{"formula": "T-phase (P42/nmc) HfO2 (101) film with 6 layers of metal ions and vacuum on both sides", "case": "orientation given for a 3.6 × 3.6 × 5.2 Å bulk cell, uncapped, barium doping in the outermost cation plane, 1 Ba in place of Hf with 1 oxygen vacancy per 45 Å² cell", "xc": "r2SCAN on r2SCAN+rVV10 geometries", "remark": "the same calculation in r2SCAN+rVV10 missed its lab check; the doped film is only metastable; includes the doped film's leaving its phase with the dopants in the middle", "segregation energy from the film's middle (negative if favorable) [eV per Ba]": -2.047}
{"formula": "Te-doped GaN (P63mc, 1.39% of N sites substituted, 6.1×10²⁰ cm⁻³)", "case": "periodic neutral impurities, r2SCAN lattice of the undoped host", "xc": "r2SCAN meta-GGA", "remark": "not checked against measurements", "SOC-induced change in EF − E_CBM (undoped host, rigid-band approximation, same electron concentration) [eV]": 0.000}
{"formula": "reaction Me-amd* → CH3NC(CH3)NCH2* + H* on Ni/Si-terminated NiSi(111)", "case": "Me-amd: N,N'-dimethylacetamidinate", "xc": "optB88-vdW//rev-vdW-DF2", "remark": "the same calculation in rev-vdW-DF2 missed its lab check", "forward barrier Ea,fwd, referenced to the adsorbed reactant [eV]": 1.37}
{"formula": "the reaction cyclo[C(CHCH)CCCHCH]* → cyclo[C(CHC)CCCHCH]* + H* on Ru(10-15)", "xc": "harmonic transition-state theory on optB88-vdW//rev-vdW-DF2", "remark": "the same calculation in rev-vdW-DF2 missed its lab check on barriers", "log10 of the forward rate constant in s⁻¹ at 200 °C": 8.2, "log10 of the forward rate constant in s⁻¹ at 300 °C": 9.1, "log10 of the forward rate constant in s⁻¹ at 400 °C": 9.7, "log10 kb (s⁻¹ per site, unit coverages) at 300 °C": 5.8}
{"formula": "intermediate in the Rh(SiH3)(CO)2 + SiH3Cl channel of the gas-phase RhCl(CO)2 + Si2H6 reaction", "case": "singlet, whose only reacting bonds are the old Rh-Cl and the new Rh-Si, off the path", "xc": "PBE0-D3(BJ)//ωB97X-D3(BJ)", "remark": "not checked against measurements", "298 K enthalpy referenced to the isolated reactants [kJ/mol]": -120.3}
{"formula": "the gas-phase dissociative ionization e⁻ + CrO2Cl(NH2) → CrOCl(NH2) + O⁺ + 2 e⁻", "xc": "r2SCAN-D4//ωB97X-D3(BJ)", "remark": "not checked against measurements; the double hybrid and the other functionals disagree", "thermodynamic threshold energy at 0 K [eV]": 18.86}
{"formula": "a-Al2O3 (7.2 OH/nm²)", "case": "reaction O-H* + RuCpEt(CO)2 → O-Ru(C5H5)(CO)2* + C2H6 (RuCpEt(CO)2 = dicarbonyl(cyclopentadienyl)(ethyl)ruthenium), slab cell with a surface area of 1.11 nm²", "xc": "HSE06-D3(BJ)//r2SCAN+rVV10", "remark": "r2SCAN+rVV10 missed its lab check on barriers; one patch of a glass that a learned potential made; the saddle may be that of another motion; the slab has a lower form", "apparent barrier (transition state vs. separated reactants) [eV]": 0.79}
{"formula": "O-deficient orthorhombic Pca2_1 HfO2 with uncompensated vacancies on 1.56% of the O sites", "case": "(001) film at -2% biaxial strain, Hf32O63 cell, uniform polarization reversal with the polar and spacer layers swapping roles", "xc": "DFT-LDA", "remark": "the same calculation in r2SCAN+rVV10 missed its lab check; real films switch at far lower fields", "intrinsic coercive field for forward switching, from the steepest slope of the energy path [MV/cm]": 19.5, "ideal coercive field from the steepest point of the switching energy profile, backward [MV/cm]": 18.0}
{"formula": "loss of one I atom from adsorbed SiF3I to the surface, forming SiF3* and I*, on Si-terminated WSi2(112) in the tetragonal phase", "xc": "harmonic transition-state theory on rev-vdW-DF2", "remark": "this method missed its lab check on barriers", "log10 of the forward rate constant in s⁻¹ at 200 °C": 9.5, "log10 of the forward rate constant in s⁻¹ at 300 °C": 10.0, "log10 of the forward rate constant in s⁻¹ at 400 °C": 10.4, "log10 kb (s⁻¹ per site, unit coverages) at 300 °C": -2.9, "log10 of the probability of reaction per surface impingement from the gas at 300 °C": -3.3}
{"formula": "a-InGaZnO (In:Ga:Zn = 5:1:3)", "case": "In atom (bonded to 6 O at 2.02 to 2.28 Å), quenched sample no. 1, free of defects", "xc": "LAK on r2SCAN geometries", "remark": "such values missed their lab check, which had only other elements; a learned potential made the glass; the sign means little, as η is near 1", "¹¹⁵In quadrupolar coupling constant C_Q [MHz]": -160}
{"formula": "the reaction TiCpCl* → TiCl* + (Cp)* on N/Ti-terminated TiN(100)", "xc": "optB88-vdW//rev-vdW-DF2", "remark": "this method puts whole depositions too far uphill", "reaction energy with each species adsorbed separately [eV]": 1.86}
{"formula": "a-InGaZnO (In:Ga:Zn = 2:1:1)", "case": "In atom (with a share of the trapped electrons; neighbours O at 2.11, 2.20, 2.32 and 2.56 Å; nearest metal In at 2.90 Å; 4.99 Å from the defect) at an O vacancy holding one H (charge -1; as H on metal; the missing O was bonded to 3 In and 1 Zn; nearest metals Zn at 1.9 Å, In at 2.2 Å, In at 2.2 Å, In at 2.8 Å and Zn at 3.5 Å)", "xc": "LAK on r2SCAN geometries", "remark": "such values missed their lab check, which had only other elements; a learned potential made the glass; it may ionize in a larger cell; metals trap two of the electrons, and in HSE06 such forms are almost never as stable as charge +1", "¹¹⁵In quadrupolar coupling constant C_Q [MHz]": -346, "asymmetry ηQ of the quadrupole coupling tensor": 0.51}
{"formula": "the reaction SiHBr* → SiBr* + H* on Si-terminated hexagonal MoSi2(10-11)", "xc": "harmonic transition-state theory on r2SCAN+rVV10//rev-vdW-DF2", "remark": "the same calculation in rev-vdW-DF2 missed its lab check on barriers", "log10 of the forward rate constant in s⁻¹ at 200 °C": 13.0, "log10 of the forward rate constant in s⁻¹ at 300 °C": 13.1, "log10 of the forward rate constant in s⁻¹ at 400 °C": 13.1, "log10 kb (s⁻¹ per site, unit coverages) at 300 °C": 7.8}
{"formula": "gas-phase dissociative electron attachment e⁻ + benzotriazole → C6H4N3⁻ (SMILES c1ccc2c(c1)[N]N=N2) + H", "xc": "PBE0-D3(BJ)//ωB97X-D3(BJ)", "remark": "not checked against measurements", "thermodynamic threshold energy at 0 K [eV]": 0.96}
{"formula": "the reaction CCHCHCHCCH2CH2CO* → CCHCHCHCCHCH2CO* + H* on Rh(211)", "xc": "r2SCAN+rVV10//rev-vdW-DF2", "remark": "not checked against measurements; the slab's lower magnetic state isn't used", "reaction energy with each species adsorbed separately [eV]": -0.51}
{"formula": "W", "sg": "Im-3m, #229", "case": "(5 4 -1) free surface, miscut from (110), without reconstruction", "xc": "LDA on rescaled PBEsol geometries", "remark": "not checked against measurements", "surface energy per unit area [J/m²]": 3.84}
{"formula": "gas-phase dissociative ionization e⁻ + Zr(CH2Ph)Cl3 → ZrCl3 + CH2Ph⁺ + 2 e⁻", "xc": "PBE0-D3(BJ)//ωB97X-D3(BJ)", "remark": "not checked against measurements", "thermodynamic threshold energy at 0 K [eV]": 9.91}
{"formula": "TiO2:N (rutile, 2 N_O and 1 V_O in 16 formula units)", "case": "lowest-energy config. found, stress = 0, SG Cm, ideal rutile axes, a ≤ b", "xc": "DFT-LDA", "remark": "the same calculation in PBEsol on the r2SCAN+rVV10 structure missed its lab check", "ε∞,aa": 7.24, "ε∞ along b": 7.24, "electronic (ion-clamped) permittivity along c": 8.67}
{"formula": "TaC", "sg": "Fm-3m", "case": "randomly placed Ru atoms on Ta sites, 12.0 per 100 lattice sites, or 24% of the Ta sites, atoms at rest, averaged over directions", "xc": "LDA + Kubo-Greenwood on PBEsol geometries", "remark": "not checked against measurements", "residual electrical resistivity [μΩ-cm]": 201, "specific residual resistivity of the defects ρ0/c [μΩ cm per % of sites]": 17}
{"formula": "p(2×1)-O/Mo(110) (0.5 ML, threefold hollow)", "case": "Cl atom (bonded to Ta; Cl-Ta 2.30 Å) of intact adsorbed TaCl5, surface coverage 0.89 nm⁻²", "xc": "r2SCAN on r2SCAN+rVV10 geometries", "remark": "at best metastable, as a reacted form is lower; a charge-transfer final state, so the main line may lie higher", "Bader charge on Cl in the core-hole state, including the charge of the hole [e]": 0.04, "Bader electrons gained by the adsorbate upon core-hole creation (overestimates the charge transfer)": 0.86}
{"formula": "fluorine substituting for oxygen in amorphous InGaZnO4 with a low density of 5.53 g/cm³", "case": "charge +1, as a fluoride ion, with F bonded to Zn at 1.99 Å, Ga at 2.01 Å, In at 2.43 Å", "xc": "r2SCAN meta-GGA", "remark": "a learned potential made the glass", "largest harmonic vibrational wavenumber with only the defect atoms free to move [cm⁻¹]": 390, "Bader partial charge on that fluorine [e]": -0.79}
{"formula": "isolated Cu(ads) on biaxially strained Ni(111) (ε = −1.5%, compressive)", "xc": "transition-state theory on RPBE", "remark": "not checked against measurements; only a scale, as the barrier is under 3 kT", "Γ_hop per path in the easiest direction at 25 °C [s⁻¹]": 1.7e+11, "Γ_hop per path in the easiest direction at 100 °C [s⁻¹]": 2.7e+11, "Γ_hop per path in the easiest direction at 250 °C [s⁻¹]": 4.6e+11, "Γ_hop per path in the easiest direction at 400 °C [s⁻¹]": 6.2e+11}
{"formula": "Si44N62H26 model of a-SiN:H with 20% hydrogen content", "case": "one Ne atom, lowest-energy site in one cell, centered 2.18 Å from the nearest atom of the pristine glass, shortest contact Ne–H 2.26 Å", "xc": "PBE0-D3(BJ) on r2SCAN+rVV10 geometries", "remark": "not checked against measurements; the glass is a bond-switching model", "incorporation energy E_inc (free-gas reference, negative means bound) [eV]": 0.09}
{"formula": "a-InGaZnO (In:Ga:Zn = 2:2:1)", "case": "O atom (bonded to 1 In, 1 Ga and 1 Zn; 2.56 Å from the defect) at interstitial H (charge -1; as H on metal; nearest metals In at 1.8 Å, In at 1.9 Å, Ga at 2.7 Å, Ga at 3.2 Å and In at 3.4 Å)", "xc": "HSE06 on r2SCAN geometries", "remark": "such values missed their lab check; a learned potential made the glass; usually not the lowest form at this charge", "C_Q(¹⁷O) [MHz]": 5.97}
{"formula": "Si dangling bond with two N and one O back bonds near the Si(001)/Si4O5N2 interface", "case": "1.9 Å into the amorphous Si4O5N2 from interface 1, total charge +1, reaction: Si-H + H on an anion → bare Si + H2", "xc": "HISS", "remark": "one path at one site in one model; the bonds that change differ from those named; not checked against measurements", "energy of the activated complex (ref. neutral DB alone, H2(g) and one hole at the Si VB edge) [eV]": -0.15, "energy of the final configuration relative to an isolated uncharged dangling bond, H2 in vacuum and a hole at the valence-band maximum of silicon [eV]": -1.35}
{"formula": "a-InGaZnO (In:Ga:Zn = 5:1:6)", "case": "O atom (bonded to 2 In and 2 Zn; 3.38 Å from the defect) at an O vacancy holding two H (charge 0; as two H on metals; the missing O was bonded to 1 In, 1 Ga and 1 Zn; nearest metals Zn at 1.9 Å, Ga at 1.9 Å, In at 2.3 Å, Zn at 3.4 Å and Zn at 3.5 Å)", "xc": "HSE06 on r2SCAN geometries", "remark": "such values missed their lab check; a learned potential made the glass; the sign means little, as η is near 1", "C_Q(¹⁷O) [MHz]": 3.58}
{"formula": "amorphous MoO3 slab with a surface OH density of 4.1 per nm², modeling the native oxide on molybdenum", "case": "reaction O-H* + Hf(NMe2)4 → O-Hf(NMe2)3* + HNMe2 (Hf(NMe2)4 = tetrakis(dimethylamido)hafnium) at a full inhibitor layer of aniline (bound by aniline + OH* → C6H6N* + H2O; 2.7 per nm²), in-plane cell area 1.46 nm², pressure of the gas 10 Pa", "xc": "transition-state theory on rev-vdW-DF2//r2SCAN+rVV10", "remark": "not checked against measurements; a structure isn't fully relaxed; from a constrained structure, not a true saddle; its electronic state is in doubt; one patch of a glass that a learned potential made; with estimated vibrations", "log10(r_net / s⁻¹) per site at 150 °C, competing reactions neglected": -1.8, "log10(r_net / s⁻¹) per site at 250 °C, competing reactions neglected": -1.9, "log10(r_net / s⁻¹) per site at 350 °C, competing reactions neglected": -2.1}
{"formula": "hydroxylated α-cristobalite SiO2(101) (single silanols, 4.9 OH/nm²)", "case": "band of the O-H stretch of weakly hydrogen-bonded OH bonded to Si (the lower in wavenumber of 2 such; one mode per cell) at the reacting site before the step O-MoCl4* + H2O → O-MoCl3(OH)* + HCl (earlier: MoCl5 binds at O-H and loses Cl as HCl), A_cell = 1.6 nm²", "xc": "r2SCAN+rVV10", "average interatomic distance in the bonds that stretch [angstrom]": 0.969, "Cartesian harmonic force constant k coupling the two atoms along their bond [eV/Å²]": 45.5, "hydrogen-to-chlorine distance in the hydrogen bond [angstrom]": 2.28}
{"formula": "V2B3", "sg": "Cmcm, #63", "case": "r²SCAN meta-GGA geometry, axes labelled b, a, c from longest to shortest", "xc": "DFT (PBEsol)", "resistivity–mean free path product for transport along a, constant-λ approximation [×10⁻¹⁶ Ω m²]": 10.6, "ρ₀λ product along b (constant mean free path approximation) [×10⁻¹⁶ Ω m²]": 13.1, "resistivity–mean free path product for transport along c, constant-λ approximation [×10⁻¹⁶ Ω m²]": 7.90, "resistivity-mean free path product ρλ in the constant-λ approximation (from the orientationally averaged conductivity) [×10⁻¹⁶ Ω m²]": 10.1}
{"formula": "adsorbate-free Ir(111)", "case": "Ru atom (in C10H8Ru; bonded to 10 C, and to 2 Ir of the surface) of reacted RuCp2 (split into C10H8Ru (on Ir) and 2 × H (on Ir)), surface coverage 0.98 nm⁻²", "xc": "r2SCAN ΔSCF on r2SCAN+rVV10 geometries", "remark": "its lab check passed, but had no case like this; its calibration, in a metal, may not carry over; other products may be lower; less sure for a transition metal in a compound", "Ru 3d5/2 core-electron binding energy (CEBE) from EF on a scale anchored to one measured line [eV]": 280.69}
{"formula": "clean AlN(10-10) slab", "case": "N atom (bonded to 3 H, and to Al of the surface; donating an H bond to N) of intact adsorbed NH3, surface coverage 1.08 nm⁻²", "xc": "r2SCAN on r2SCAN+rVV10 geometries", "ground-state Bader charge of N [e]": -1.44, "Bader charge on N in the core-hole state, including the charge of the hole [e]": -1.35, "Bader electrons gained by the adsorbate upon core-hole creation (overestimates the charge transfer)": 0.22}
{"formula": "the third transition state in the aqueous oxidation of the Si-Ge bond of SiH(GeH3)(OH)-GeH3 (a cluster model of SiGe) by H2O2", "case": "3 further explicit waters, etchant at 1 mol/L, multistep oxidation; at this point: Ge-O forms, Si-Ge breaks, O-O breaks and H transfer", "xc": "ωB97M-V/SMD//B3LYP-D4", "Wiberg bond index (WBI) for the Si-Ge bond to the departing group": 0.69, "IAO net charge q(Si) of the central atom [e]": 0.90, "intrinsic atomic orbital (IAO) charge of the departing germanium [e]": 0.13}